Computed values

Within DFT (r2SCAN), A15 niobium-germanium is found to have a density of 8.57 g/cm³, an energy above competing phases of 50 meV/atom and a states at Fermi level of 1.34 per eV per atom. Experimentally, it has a density of 8.47 g/cm³ (β-W type, X-ray density).

Within DFT (r2SCAN), Hf4N5 [I4/m, no. 87] is found to have a density of 11.53 g/cm³, an energy above competing phases of 33 meV/atom, a cohesive energy of 7.34 eV/atom and a states at Fermi level of 0.16 per eV per atom.

Within HSE06+D3, InBiTeSe2 [R3m, no. 160] is found to have a volume of 27.0 Å³/atom.

Within DFT (r2SCAN), AgMg3K2Sb3 [P-6, no. 174] is found to have a volume of 28.1 Å³/atom.

ScBa2HO3 [P4/nmm, no. 129] was studied in r2SCAN+rVV10, where its change of the mean refractive index with pressure equals 6.37 10⁻³ per GPa, its largest stress-optic coefficient equals 3.61 per TPa, its largest acousto-optic figure of merit for longitudinal sound equals 4.70 10⁻¹⁵ s³/kg and its largest Brillouin figure n⁷p²/ρv equals 94.8 10⁻⁹ m² s/kg.

Li3SrAlTe4 [P-43m] was studied in DFT (r2SCAN), where its density equals 3.57 g/cm³, its energy above competing phases equals 133 meV/atom and its cohesive energy equals 3.23 eV/atom.

Within hybrid DFT (HSE06), TlF [Pbcm] is found to have a calculated band gap of 3.58 eV.

Within DFT (r2SCAN), CoFeV [I4mm, no. 107] is found to have a spin polarisation of the current of -9 %, a lowest plasma frequency of any direction of 3.95 eV, a highest plasma frequency of any direction of 5.02 eV, a resistivity times mean free path of 8.7 10⁻¹⁶ Ω m², a resistivity times mean free path, along the best axis of 7.8 10⁻¹⁶ Ω m² and a resistivity times mean free path, along the worst axis of 11.1 10⁻¹⁶ Ω m².

Within a learned potential, on a structure that the potential relaxed and DFT didn't, SnHgKF6 [P1, no. 1] is found to have a volume by a learned potential, on a structure that it relaxed and DFT didn't of 17.78 Å³ per atom, a formation energy by a learned potential, on a structure that it relaxed and DFT didn't of -2.459 eV per atom and an energy above rivals by a learned potential, on a structure that it relaxed and DFT didn't of 60 meV per atom.

Within DFT (r2SCAN), PbTi2C [P6_3/mmc, no. 194] is found to have a resistivity at 300 K of a square wire 8 nm wide in r2SCAN of 23.3 μΩ cm.

Within DFT (r2SCAN), yttrium carbonate fluoride [P-6m2, no. 187] is found to have a net moment of 0.00 μB/atom.

Rh3Th [Pm-3m, no. 221] was studied in DFT (PBEsol), where its density equals 13.34 g/cm³ and its states at Fermi level equals 0.78 per eV per atom.

Within DFT (r2SCAN), Zr2HfN3 [R-3m, no. 166] is found to have an energy of formation of -1.94 eV/atom.

Within r2SCAN+rVV10, Bi2Tl2Ba [P6_3/mmc, no. 194] is found to have a density of 8.13 g/cm³, an energy above competing phases of 139 meV/atom, a cohesive energy of 2.74 eV/atom and a states at Fermi level of 0.09 per eV per atom.

ZnAgCsTe2 [Cmme, no. 67] was studied in r2SCAN+rVV10, where its volume equals 31.3 Å³/atom.

Within r2SCAN, of the electrons alone, at long wavelengths, Mg5Ca7Te4O24 [R3, no. 146] is found to have a refractive index of 1.848 and a birefringence of 0.025.

alpha-NaOH [Cmcm] was studied in r2SCAN, of the electrons alone, at long wavelengths, where its refractive index equals 1.494 and its birefringence equals 0.029. Experimentally, it has a refractive index of 1.472 (orthorhombic, at 589 nm, greatest principal value).

Within r2SCAN+rVV10, AgRbBr2 [Cmcm, no. 63] is found to have a volume of 32.8 Å³/atom.

Rb13S2 [R-3] was studied in DFT (r2SCAN), where its volume equals 82.9 Å³/atom.

Within r2SCAN+rVV10, potassium sulphide [Fm-3m, no. 225] is found to have a calculated Kane energy of the transition across the least direct gap of 4.62 eV.

Within hybrid DFT (HSE06), scandium sesquisulfide [C2/m, no. 12] is found to have a calculated least direct gap of 2.53 eV, a density of 2.91 g/cm³ and an energy above competing phases of -138 meV/atom. Experimentally, Sc2S3 (Fddd) has a band gap of 2.78 eV and a density of 2.91 g/cm³.

ilmenite-type zinc metasilicate was studied in DFT (r2SCAN), where its density equals 5.24 g/cm³, its energy above competing phases equals 115 meV/atom and its cohesive energy equals 5.31 eV/atom. Measurements on ZnSiO3 (R-3) find a density of 5.253 g/cm³ (ilmenite, X-ray density, powder X-ray diffraction).

Within DFT (r2SCAN), GaAuZr [F-43m, no. 216] is found to have an electronic permittivity of 19.66, a lowest optical vibration at Γ of 165 cm⁻¹ and a top vibration frequency of 206 cm⁻¹.

InCd3 [Pm-3m, no. 221] was studied in r2SCAN+rVV10, from the Fermi surface, where its mean plasma frequency equals 9.67 eV.

Within DFT (PBEsol), HgNi3KS2 [R-3m, no. 166] is found to have a phonon-limited resistivity at 300 K of 9.1 μΩ cm.

Within DFT (r2SCAN), Pb2Ag5O6 [P-31m, no. 162] is found to have a net moment of 0.00 μB/atom.

Within DFT (r2SCAN), ScNaSi2O6 pyroxene is found to have an electronic permittivity of 2.95, a lowest optical vibration at Γ of 100 cm⁻¹ and a highest vibration at Γ, with the longitudinal shift of 1150 cm⁻¹.

Within linear response in PBEsol, Rh2ReMo [P4/mmm, no. 123] is found to have an electron-phonon coupling λ of 0.65.

Bi2MoZr6 [P-62m, no. 189] was studied in DFT (PBEsol), where its volume equals 22.1 Å³/atom.

AuCa [Pm-3m, no. 221] was studied in DFT (r2SCAN), where its spin polarisation of the current, negative for the minority spin equals 0.0 %.

Within DFT (PBEsol), BiTlPd2Rb2 [Pm, no. 6] is found to have a net moment of 0.00 μB/atom.

K2CdI2F2 [I4/mmm] was studied in DFT (r2SCAN), where its electronic permittivity equals 3.17.